DFT results

r2SCAN+rVV10 predicts that HfI4 adsorbed on a full inhibitor layer of pyridine (bound by pyridine → C5H4N* + ½ H2; 4.7 per nm²) on clean (110) facet of W (1.48 nm² cell) has a closest approach of the molecule's I to any inhibitor H atom of 3.13 Å, a Δz of the precursor's Hf from the undisturbed layer's top heavy atom, positive above it of 3.9 Å and a total Bader charge of the adsorbed molecule of -0.12 e.
r2SCAN+rVV10 gives HfI4 adsorbed on a full inhibitor layer of trimethoxy(propyl)silane (bound by Si(nPr)(OMe)3 + H* → SiC5H13O2* + CH4O; 2.8 per nm²) on non-crystalline SiO2 with 4.1 surface OH groups per square nanometer (1.45 nm² cell) (remark: one patch of a glass that a learned potential made; the slab has a lower form) a closest approach of the molecule's I to any inhibitor H atom of 3.15 Å, a Δz of the precursor's Hf from the undisturbed layer's top heavy atom, positive above it of 2.7 Å and a total Bader charge of the adsorbed molecule of 0.05 e.
r2SCAN+rVV10 gives HfI4 adsorbed on a full inhibitor layer of acetic acid (bound by AcOH → C2H3O2* + ½ H2; 7.6 per nm²), less one molecule per cell, on clean (0001) facet of Ru (1.57 nm² cell) a closest approach of the molecule's I to any inhibitor H atom of 3.24 Å, a Δz of the precursor's Hf from the undisturbed layer's top heavy atom, positive above it of 4.0 Å and a total Bader charge of the adsorbed molecule of -0.05 e.